Calculated properties

ωB97X-D3(BJ) gives the gas-phase ligand exchange ScCp2Cl + AlH3 → ScHCpCl + AlH2Cp an internuclear separation of the reacting Sc–C bond in the first reactant of 2.44 Å, a Mayer bond order of the reacting Sc-C bond in the first reactant of 1.82, a q_Hirshfeld(Sc) in the first reactant of 0.44 e, a reacting Al-H bond distance in reactant 2 of 1.59 Å, a Mayer bond order of the reacting Al-H bond in the second reactant of 0.95 and a Hirshfeld charge on Al in the second reactant of 0.49 e.